Within r²SCAN + a Boltzmann size-effect model, YCoSi₂ in Cmcm (monocrystalline with (110) top facet, current flow along [001], zero surface specularity) (remark: not checked against measurements; its bulk resistivity comes from a calculation that missed its lab check) is found to have a thin-film resistivity at 295 K and 5 nm thickness of 22.8 μΩ cm, a thin-film resistivity at 295 K and 10 nm thickness of 19.4 μΩ cm and a thin-film resistivity at 295 K and 20 nm thickness of 17.5 μΩ cm.